DFT results

According to QSGW, LiNCO (No. 160) has a theoretical energy gap of 8.85 eV. According to HSE06, Cs2LiCrBr6 (P-3m1) (spins parallel) has a theoretical energy gap of 3.14 eV.